Ti3MoN2(100) surface [C2/m, #12], 12.7 Å slab by HSE06 -> work function Φ 3.25 eV
ordered WSe0.5Te1.5 [Cm, #8], freestanding sheet, number of layers: 3 by rVV10 -> theoretical lowest direct bandgap 0.635 eV
Zr3CAs [Cmcm, #63] by PBEsol -> electronic DOS in a window of about ±0.2 eV centered on the Fermi energy 0.400 states/eV per atom, Voigt–Reuss–Hill shear modulus 98.68 GPa, Young's modulus E in the Hill approximation 246.1 GPa, Hill-averaged Poisson ratio 0.247, polycrystalline P-wave velocity 6.419 km/s, transverse elastic wave velocity in the polycrystal 3.720 km/s
V2Sn3Se10 [C2/m, #12], freestanding sheet, number of layers: 2 by HSE12s -> theoretical band gap E_g 0.00 eV